Computed values

Formula  System  Theory  Remark  s contribution to the local spin moment in the PAW sphere [electrons]  p-orbital spin population in the atom's PAW sphere [electrons]  d-orbital spin population in the atom's PAW sphere [electrons]
low-density non-crystalline InGaZnO4 (mass density 5.24 g/cm³)  In atom (neighbours O at 2.14, 2.18, 2.22, 2.23, 2.27 and 2.51 Å; nearest metal Ga at 2.97 Å; 5.29 Å from the defect) at an O vacancy (charge +1; the missing O was bonded to 1 Ga and 2 Zn; nearest metals Ga at 1.8 Å, Zn at 2.0 Å, Zn at 2.2 Å, Zn at 3.0 Å and Ga at 3.6 Å)  LAK on r²SCAN geometries  a learned potential made the glass; this form is never the stable one in HSE06  0.002  0.000  0.000